Computed values

lithium uranium cobalt boride LiUCo2B8 (space group Pmc21, #26), (111) face; r²SCAN; surface energy 2.18 J/m²
rubidium zinc fluoride RbZnF3 (space group Pm-3m, #221), temperature: 300; Boltzmann equation in PET-MAD, on a structure that the potential relaxed and DFT didn't; mean lattice thermal conductivity at 300 K by the Boltzmann equation in a learned potential 3.68 W/(m K); lattice thermal conductivity in its best direction at 300 K by the Boltzmann equation in a learned potential 3.68 W/(m K); lattice thermal conductivity in its worst direction at 300 K by the Boltzmann equation in a learned potential 3.68 W/(m K); ratio of the best direction's lattice thermal conductivity to the worst's at 300 K by the Boltzmann equation in a learned potential 1.00; mean lattice thermal conductivity with one isotope of each element at 300 K by the Boltzmann equation in a learned potential 3.70 W/(m K); mean width of the phonons, as a share of their frequency, at 300 K by the Boltzmann equation in a learned potential 4.30 %